DFT results

Crystal	Symmetry	Case	Theory	Remark	Result
ClO$_8$Si$_2$Y$_3$	Pnma, No. 62	(100) surface, outermost layer YO$_2$, subsurface 2 O, from the bulk band edges	hybrid DFT (HSE06)	-	EA 1.28 eV
dichromium nitride	P-31m, No. 162	Pd as a dilute alloying solute	DFT (r2SCAN)	it replaces Cr; with a chemical potential of 0.0 eV for the replaced atom	enthalpy of dissolution of the solute from its elemental form 1.45 eV
I$_4$Na$_2$Pb	Cmmm, No. 65	I self-interstitial (I$_{i}$)	r2SCAN+rVV10 with HSE06 band edges	-	donor level (1+/0) above E$_v$ 1.28 eV; donor level (1+/0) below E$_c$ 2.29 eV; acceptor level (0/1-) above E$_v$ 2.19 eV; acceptor level (0/1-) below E$_c$ 1.38 eV
M'-yttrium tantalate	P2/c, No. 13	O self-interstitial (O$_{i}$)	r2SCAN with HSE06 band edges	-	double donor level (2+/1+) above E$_v$ 0.52 eV; double donor level (2+/1+) below E$_c$ 5.16 eV; donor level (1+/0) above E$_v$ 0.92 eV; donor level (1+/0) below E$_c$ 4.75 eV; transition level (0/2-) above E$_v$ 2.65 eV; transition level (0/2-) below E$_c$ 3.02 eV
Bi$_2$O$_6$Se	Ccce, No. 68	O-site vacancy (V$_{O}$), 16i position, fractional coordinates 0.16, 0.18, 0.41	r2SCAN with HSE06 band edges	further charges may be stable	transition level (2+/0) above E$_v$ 1.14 eV; transition level (2+/0) below E$_c$ 2.39 eV
As$_4$Ga$_2$SiZn	I-42m, No. 121	(001) surface, outermost layer a half-occupied layer of Ga, subsurface 2 As, from the bulk band edges	hybrid DFT (HSE06)	-	EA 3.28 eV
B$_6$CrSc$_2$	Pbam, No. 55	(110) surface, outermost layer B, subsurface a half-occupied layer of B and ScCrB	DFT (r2SCAN)	-	electron work function 4.28 eV
BaPO3F	P21/c	(110) surface, ending in F over O and O, from the bulk band edges	hybrid DFT (HSE06)	-	EA 0.70 eV